Calculated properties

Within LAK on r2SCAN geometries, a Zn atom (bonded to 4 O at 1.92 to 2.10 Å) in a-In–Ga–Zn–O with cation ratio In:Ga:Zn = 5:1:6 (defect-free quenched configuration #5) (remark: such values missed their lab check; a learned potential made the glass) is found to have a quadrupole coupling C_Q of ⁶⁷Zn of -25.0 MHz.
A Zn atom (bonded to 4 O at 1.89 to 2.00 Å) in non-crystalline Ga-Zn oxide of metal composition Ga:Zn = 1:1 (defect-free quenched configuration #8) was studied in LAK on r2SCAN geometries (remark: such values missed their lab check; a learned potential made the glass), where its quadrupole coupling C_Q of ⁶⁷Zn equals -17.9 MHz.
Within LAK on r2SCAN geometries, a Zn atom (bonded to 4 O at 1.88 to 2.12 Å) in amorphous In-Zn oxide (In:Zn = 1:5) (defect-free, quenched sample 3) (remark: such values missed their lab check; a learned potential made the glass) is found to have a quadrupole coupling C_Q of ⁶⁷Zn of 39.6 MHz.
Within DFT-r2SCAN, a Zn atom (bonded to 4 O; 3.91 Å from the defect) at an O vacancy (charge 0; the missing O was bonded to 2 Ga and 1 Zn; nearest metals Ga at 1.3 Å, Ga at 1.5 Å, Zn at 2.6 Å, Zn at 3.1 Å and Zn at 3.1 Å) in amorphous Ga-Zn oxide (Ga:Zn = 1:5) (remark: such values missed their lab check; a learned potential made the glass) is found to have a quadrupole coupling C_Q of ⁶⁷Zn of -21.4 MHz and a field-gradient asymmetry η of 0.69.